Formula	Case	Functional	Remark	Binding energy of occupied level 2 (counted from the highest, with levels of like energy grouped) [eV]	Binding energy of occupied level 3 (counted from the highest, with levels of like energy grouped) [eV]	Binding energy of occupied level 4 (counted from the highest, with levels of like energy grouped) [eV]	Binding energy of occupied level 5 (counted from the highest, with levels of like energy grouped) [eV]	Binding energy of occupied level 6 (counted from the highest, with levels of like energy grouped) [eV]	Binding energy of occupied level 7 (counted from the highest, with levels of like energy grouped) [eV]
gaseous GaMe2(iBu)	name: isobutyldimethylgallium	G0W0@ωB97X-D3(BJ)//ωB97X-D3(BJ)	not checked against measurements	9.7	11.7	11.7	12.3	13.1	13.6